Q: What does r2SCAN shifted to the HSE06 gap give for Cd2ZnS3 [Imm2, No. 44]?
A: The calculated onset energy in excess of the band gap Eg is 0.05 eV, the photon energy at which the direct absorption coefficient reaches 10 μm⁻¹ is 3.63 eV, the direct absorption coefficient at 589 nm is 0.00 per μm and the limiting efficiency of a 0.5-micrometre-thick solar cell based on the direct absorption spectrum is 13.7 %.